Calculated properties

crystal; symmetry; functional; mean interatomic distance between strontium and its 18 nearest neighbouring atoms [Å]
BaSr2Au3Zn6Ga3; Fmm2; r2SCAN; 3.498